Computed values

Crystal & Space group & Method & min. optical phonon freq. at Γ (imag. as negative) [1/cm] \\
\hline
MnCo7 & P-6m2 & MEAM (force field) & 137.8 \\